## initially clean Ge(100)-p(2×2) (asymmetric dimers) with 0.8 HCl/nm² added, recoil ejection of GeCl from the surface, kick along the outward normal to the group GeCl as a whole, which has 3 Ge-Ge bonds to the surface and whose Ge lies 2.04 Å below the highest atom, 1.28 nm² cell at 0 K
r2SCAN molecular dynamics results
remark: not checked against measurements
estimated asymptotic outward kinetic energy of GeCl for an initial recoil energy of 6.716 eV: 0.37 eV
estimated asymptotic outward kinetic energy of GeCl for an initial recoil energy of 7.103 eV: 0.76 eV

## reaction of adsorbed 1,5-cyclooctadiene with adsorbed O to give cyclo[CH2CH2CHCHCH2CHCHCH]* and OH* on Pt(111), cod: 1,5-cyclooctadiene
harmonic transition-state theory on r2SCAN+rVV10//rev-vdW-DF2 results
remark: the same calculation in rev-vdW-DF2 missed its lab check on barriers
base-10 logarithm of the per-site forward rate constant in s⁻¹ at 200 °C and unit coverages: 3.3
base-10 logarithm of the per-site forward rate constant in s⁻¹ at 300 °C and unit coverages: 5.0
base-10 logarithm of the per-site forward rate constant in s⁻¹ at 400 °C and unit coverages: 6.2
common logarithm of the rate constant of the back reaction in s⁻¹ per site, at 300 °C and unit coverages: 1.8